Calculated properties

Q: What does HSEsol give for Cd<sub>2</sub>HgS<sub>4</sub>Sn [I-4] (remark: doubtful: it includes the strain energy of another functional's geometry)?
A: The enthalpy of mixing ΔH<sub>mix</sub> from the I-42m end members SnHg<sub>3</sub>S<sub>4</sub> and SnCd<sub>3</sub>S<sub>4</sub> is 1.683 meV atom⁻¹.